DFT results

Crystal; Symmetry; System; Theory; Remark; Result
tetragonal AlZn₂MgCa; I4̄m2; -0.75% (001) biaxial strain; DFT (PBEsol); -; mean atomic volume 20.1 Å3/atom
monoclinic Al₂PdNiTa₂; C2/m; -; EAM (force field); doubtful: it relaxed to a cell whose proportions differ from the given one's by over 8%; mean atomic volume 15.9 Å3/atom
monoclinic Cd₂PbRb₂Se₄; C2/m; -; DD-RSH-CAM; -; computed E_gap 2.41 eV
tetragonal LaAsO₄ (lanthanum arsenate); I4₁/amd; -; r2SCAN meta-GGA; -; "softest optical mode frequency at q = 0 (negative if unstable) 88.53 cm^-1; ε∞ (isotropic average) 3.376; n_avg (long-wavelength limit, mean over directions) 1.837; refractive index difference ne − no 0.105"